Calculated properties

With PBE, we obtain for the (100) face of Ga3P2As (I-4m2) (thickness t = 7.8 Å) (remark: doubtful: it includes the strain energy of another functional's geometry) a surface energy per unit area of 0.66 J m⁻². With PET-OMAD-S (machine-learned potential), we obtain for the (11-20) face of MoWC (P3m1) (thickness t = 7.6 Å) a surface energy per unit area of 3.38 J m⁻². With PBEsol, we obtain for the (010) face of ZnHgBeTe3 (Cm) (thickness t = 4.3 Å) a surface energy per unit area of 0.25 J m⁻². With PET-MAD-S 1.6 (machine-learned potential), we obtain for the (10-10) face of AgLiF2 (R-3m) (thickness t = 4.3 Å) a surface energy per unit area of 0.79 J m⁻². Calculations on the (010) surface of Cs2O6BrCl (Cm) (9.6 Å film) with PBEsol yield a surface energy per unit area of 0.15 J m⁻². Calculations on the (001) surface of rutile SnO2 (P42/mnm) (8.1 Å film) with PBEsol (remark: doubtful: it includes the strain energy of another functional's geometry) yield a surface energy per unit area of 2.06 J m⁻². Calculations on the (11-20) surface of ilmenite-type ZnTiO3 (R-3) (10.1 Å film) with PBE (remark: doubtful: it includes the strain energy of another functional's geometry) yield a surface energy per unit area of 1.02 J m⁻². Calculations on the (110) face of ordered Ta0.5Nb0.5Ru (P4/mmm) (thickness t = 8.7 Å) with PET-OMat-S (machine-learned potential) yield a surface energy per unit area of 2.32 J m⁻². Calculations on the (001) face of C49 TiSi2 (Cmcm) (thickness t = 5.4 Å) with PET-OMAD-S (machine-learned potential) yield a surface energy per unit area of 1.94 J m⁻². With PET-OMat-S (machine-learned potential), we obtain for the (11-20) face of AlLiS2 (P3m1) (thickness t = 7.5 Å) a surface energy per unit area of 0.27 J m⁻². Calculations on the (110) surface of VCoSi (F-43m) (9.6 Å film) with r²SCAN yield a surface energy per unit area of 2.96 J m⁻². With PBEsol, we obtain for the (001) face of ε-Ti2N (P42/mnm) (thickness t = 4.6 Å) (remark: doubtful: it includes the strain energy of another functional's geometry) a surface energy per unit area of 3.00 J m⁻². Calculations on the (11-20) face of ordered W0.5Mo0.5N (P3m1) (thickness t = 4.4 Å) with LDA (remark: doubtful: it includes the strain energy of another functional's geometry) yield a surface energy per unit area of 1.92 J m⁻². With LDA, we obtain for the (001) face of rock-salt MnO (thickness t = 13.3 Å) (remark: not the ground state; doubtful: it includes the strain energy of another functional's geometry) a surface energy per unit area of 1.14 J m⁻². Calculations on the (001) face of face-centered cubic Rh (thickness t = 20.9 Å) with MEAM (force field) yield a surface energy per unit area of 2.91 J m⁻². In the lab, Nb (Im-3m) shows a mean surface energy of 2.1 J/m² (high temperature, near melting point). With MEAM (force field), we obtain for the (110) surface of Nb (Im-3m) (14.0 Å film) a surface energy per unit area of 2.27 J m⁻².